First-principles data

crystal & space group & theory & remark & result \\
\hline
cesium lithium zinc oxide CsLiZnO₂ & I-4m2 & MACE-MPA-0+D3(BJ) (machine-learned potential) & - & G_VRH 25.46 GPa; aggregate Young's modulus Y (VRH) 64.46 GPa; elastic stiffness c11 119.5 GPa; elastic stiffness c12 14.56 GPa; elastic stiffness c13 20.77 GPa; elastic stiffness c33 71.12 GPa \\
GeHg₂P₄Pb & I-4 & GGA-PBEsol & - & G_VRH 30.02 GPa; aggregate Young's modulus Y (VRH) 78.12 GPa; elastic stiffness c11 91.49 GPa; elastic stiffness c12 52.46 GPa; elastic stiffness c13 52.94 GPa; elastic stiffness c33 89.54 GPa \\
SSe₂Te₃Zn₆ & Pm & MACE-MPA-0 (machine-learned potential) & - & G_VRH 22.71 GPa; aggregate Young's modulus Y (VRH) 59.09 GPa; ν_VRH 0.301; isotropic aggregate V_P 3.938 km/s; S-wave velocity of the polycrystalline material 2.101 km/s; Debye temperature Θ_D from the average sound velocity 236.0 K \\
rubidium zinc phosphide RbZnP & P4/nmm & PET-OMat-S (machine-learned potential) & - & G_VRH 16.24 GPa; aggregate Young's modulus Y (VRH) 39.61 GPa; elastic stiffness c11 61.23 GPa; elastic stiffness c12 17.28 GPa; elastic stiffness c13 14.11 GPa; elastic stiffness c33 23.22 GPa \\
In2Al2PSb2As & C2 & PET-OMAD-S (machine-learned potential) & - & G_VRH 26.55 GPa; aggregate Young's modulus Y (VRH) 68.70 GPa; ν_VRH 0.294; Vickers hardness (empirical model) 4.009 GPa; isotropic aggregate V_P 4.366 km/s; S-wave velocity of the polycrystalline material 2.359 km/s \\
ordered Hf₀.₅Zr₀.₅VSi & I4mm & PET-MAD-S 1.6 (machine-learned potential) & - & G_VRH 72.18 GPa; aggregate Young's modulus Y (VRH) 185.3 GPa; elastic stiffness c11 186.6 GPa; elastic stiffness c12 151.6 GPa; elastic stiffness c13 82.95 GPa; elastic stiffness c33 277.3 GPa \\
Hg3ZnSeTe3 & R3m & GGA-PBEsol & - & G_VRH 15.60 GPa; aggregate Young's modulus Y (VRH) 41.99 GPa; elastic stiffness c11 69.50 GPa; elastic stiffness c12 34.22 GPa; elastic stiffness c13 31.05 GPa; elastic stiffness c33 77.78 GPa \\
manganese ruthenium phosphide MnRuP₄ & P2/m & MACE-MPA-0 (machine-learned potential) & - & G_VRH 112.4 GPa; aggregate Young's modulus Y (VRH) 273.4 GPa; ν_VRH 0.216; isotropic aggregate V_P 7.486 km/s; S-wave velocity of the polycrystalline material 4.503 km/s; Debye temperature Θ_D from the average sound velocity 615.5 K \\
La₆S₁₂Te & R-3 & GGA-PBEsol & - & G_VRH 14.30 GPa; aggregate Young's modulus Y (VRH) 39.73 GPa; elastic stiffness c11 86.59 GPa; elastic stiffness c12 53.86 GPa; elastic stiffness c13 44.06 GPa; elastic stiffness c33 83.70 GPa \\
platinum bismuth sulfide PtBiS & P2₁3 & PET-OMAD-S (machine-learned potential) & - & G_VRH 38.91 GPa; aggregate Young's modulus Y (VRH) 104.4 GPa; elastic stiffness c11 171.0 GPa; elastic stiffness c12 78.89 GPa; elastic stiffness c44 34.76 GPa; ν_VRH 0.341 \\
CaClCs₂I₃ & Immm & GGA-PBEsol & - & G_VRH 5.78 GPa; aggregate Young's modulus Y (VRH) 15.30 GPa; ν_VRH 0.325; isotropic aggregate V_P 2.400 km/s; S-wave velocity of the polycrystalline material 1.224 km/s; Debye temperature Θ_D from the average sound velocity 115.3 K \\
GeHfO₈Si₂ & Immm & PET-OMAD-S (machine-learned potential) & - & G_VRH 136.3 GPa; aggregate Young's modulus Y (VRH) 346.5 GPa; ν_VRH 0.271; isotropic aggregate V_P 8.233 km/s; S-wave velocity of the polycrystalline material 4.614 km/s; Debye temperature Θ_D from the average sound velocity 724.2 K \\
Al₄N₂PSb & Pm & SevenNet-0 (machine-learned potential) & - & G_VRH 32.68 GPa; aggregate Young's modulus Y (VRH) 87.50 GPa; ν_VRH 0.339; isotropic aggregate V_P 5.964 km/s; S-wave velocity of the polycrystalline material 2.946 km/s; Debye temperature Θ_D from the average sound velocity 391.5 K \\
copper indium zirconium selenide CuInZrSe₃ & P2₁/m & PET-OMat-S (machine-learned potential) & - & G_VRH 18.61 GPa; aggregate Young's modulus Y (VRH) 46.86 GPa; ν_VRH 0.259; isotropic aggregate V_P 3.188 km/s; S-wave velocity of the polycrystalline material 1.818 km/s; Debye temperature Θ_D from the average sound velocity 206.0 K \\
NaCl-type yttrium monophosphide & - & GGA-PBEsol & - & G_VRH 62.84 GPa; aggregate Young's modulus Y (VRH) 153.5 GPa; elastic stiffness c11 221.0 GPa; elastic stiffness c12 27.19 GPa; elastic stiffness c44 46.69 GPa; highest zone-center phonon frequency of the computed cell 288.8 1/cm \\
CoNi3S4 & P-43m & MACE-MPA-0 (machine-learned potential) & - & G_VRH 24.12 GPa; aggregate Young's modulus Y (VRH) 63.01 GPa; elastic stiffness c11 102.9 GPa; elastic stiffness c12 29.74 GPa; elastic stiffness c44 18.14 GPa; ν_VRH 0.306 \\
černýite (CCdTS) & - & PET-OMAD-S (machine-learned potential) & - & G_VRH 23.00 GPa; aggregate Young's modulus Y (VRH) 62.33 GPa; elastic stiffness c11 89.95 GPa; elastic stiffness c12 65.10 GPa; elastic stiffness c13 61.64 GPa; elastic stiffness c33 87.99 GPa \\
BeZn3S4 & P-43m & PET-OMat-S+D3(BJ) (machine-learned potential) & - & G_VRH 39.40 GPa; aggregate Young's modulus Y (VRH) 101.7 GPa; highest zone-center phonon frequency of the computed cell 514.0 1/cm; ZnS–BeS mixing energy (F-43m endmembers as reference) 20.36 meV/atom; ν_VRH 0.291; isotropic aggregate V_P 5.891 km/s \\
ordered K₂Se₀.₅Te₀.₅ & R-3m & MACE-MPA-0 (machine-learned potential) & - & G_VRH 6.58 GPa; aggregate Young's modulus Y (VRH) 16.60 GPa; elastic stiffness c11 17.63 GPa; elastic stiffness c12 6.72 GPa; elastic stiffness c13 8.34 GPa; elastic stiffness c33 24.18 GPa \\
MoW5Co2 & P-4m2 & EAM (force field) & - & G_VRH 113.7 GPa; aggregate Young's modulus Y (VRH) 299.0 GPa; highest zone-center phonon frequency of the computed cell 343.0 1/cm; Mo₃Co–W₃Co mixing energy (Pm-3n endmembers as reference) -3.81 meV/atom; ν_VRH 0.315; isotropic aggregate V_P 5.284 km/s \\
potassium sodium lithium arsenide KNaLiAs & R3m & GGA-PBEsol & - & G_VRH 11.23 GPa; aggregate Young's modulus Y (VRH) 27.49 GPa; elastic stiffness c11 48.72 GPa; elastic stiffness c12 10.44 GPa; elastic stiffness c13 5.17 GPa; elastic stiffness c33 22.34 GPa \\
cesium scandium bismuth hydride CsScBiH & P3m1 & GGA-PBEsol & - & G_VRH 6.91 GPa; aggregate Young's modulus Y (VRH) 18.48 GPa; elastic stiffness c11 36.10 GPa; elastic stiffness c12 22.87 GPa; elastic stiffness c13 12.15 GPa \\
barium copper boride BaCu₂B₂ & I4/mmm & MACE-MPA-0 (machine-learned potential) & - & G_VRH 27.92 GPa; aggregate Young's modulus Y (VRH) 73.70 GPa; elastic stiffness c11 143.5 GPa; elastic stiffness c12 12.11 GPa; elastic stiffness c13 49.86 GPa; elastic stiffness c33 102.9 GPa \\
Ru-Cu-Al compound Ru₂CuAl₃ & P4/mmm & SevenNet-l3i5 (machine-learned potential) & - & G_VRH 52.24 GPa; aggregate Young's modulus Y (VRH) 140.3 GPa; elastic stiffness c11 242.8 GPa; elastic stiffness c12 132.2 GPa; elastic stiffness c13 109.5 GPa; elastic stiffness c33 178.2 GPa \\
calcium indium chromium fluoride CaInCrF₆ & P312 & SevenNet-l3i5 (machine-learned potential) & - & G_VRH 10.34 GPa; aggregate Young's modulus Y (VRH) 27.87 GPa; elastic stiffness c11 59.13 GPa; elastic stiffness c12 38.48 GPa; elastic stiffness c13 19.37 GPa; elastic stiffness c33 30.01 GPa \\
Hf2VRu & P4/mmm & SevenNet-l3i5 (machine-learned potential) & not the ground state & G_VRH 37.96 GPa; aggregate Young's modulus Y (VRH) 105.8 GPa; elastic stiffness c11 247.0 GPa; elastic stiffness c12 144.0 GPa; elastic stiffness c13 126.6 GPa; elastic stiffness c33 208.5 GPa \\
calcium silver telluride CaAg₂Te₂ & P-3m1 & PET-OMAD-S+D3(BJ) (machine-learned potential) & - & G_VRH 13.40 GPa; aggregate Young's modulus Y (VRH) 37.21 GPa; elastic stiffness c11 83.23 GPa; elastic stiffness c12 47.67 GPa; elastic stiffness c13 40.64 GPa; elastic stiffness c33 76.39 GPa \\
tungsten tantalum nitride W₅TaN₆ & P3m1 & PET-OMat-S (machine-learned potential) & - & G_VRH 75.86 GPa; aggregate Young's modulus Y (VRH) 209.5 GPa; elastic stiffness c11 370.7 GPa; elastic stiffness c12 224.5 GPa; elastic stiffness c13 216.8 GPa; elastic stiffness c33 657.7 GPa \\
PbHfSe3 & P-1 & GGA-PBEsol & - & G_VRH 14.09 GPa; aggregate Young's modulus Y (VRH) 36.21 GPa; ν_VRH 0.285; isotropic aggregate V_P 2.473 km/s; S-wave velocity of the polycrystalline material 1.357 km/s; Debye temperature Θ_D from the average sound velocity 150.1 K \\
BaBe2PAs & I4mm & SevenNet-0 (machine-learned potential) & doubtful: it relaxed to a cell whose proportions differ from the given one's by over 8% & G_VRH 30.57 GPa; aggregate Young's modulus Y (VRH) 78.74 GPa; elastic stiffness c11 130.2 GPa; elastic stiffness c12 45.58 GPa; elastic stiffness c13 44.02 GPa; elastic stiffness c33 64.67 GPa \\
Mo-Ni compound MoNi & P4/mmm & PET-OMat-S (machine-learned potential) & - & G_VRH 89.38 GPa; aggregate Young's modulus Y (VRH) 237.3 GPa; elastic stiffness c11 403.1 GPa; elastic stiffness c12 102.2 GPa; elastic stiffness c13 194.8 GPa; elastic stiffness c33 275.1 GPa \\
CN₃Nb₂W₂ & Pmm2 & PET-OMAD-S (machine-learned potential) & - & G_VRH 168.2 GPa; aggregate Young's modulus Y (VRH) 430.7 GPa; ν_VRH 0.280; isotropic aggregate V_P 6.767 km/s; S-wave velocity of the polycrystalline material 3.741 km/s; Debye temperature Θ_D from the average sound velocity 566.9 K \\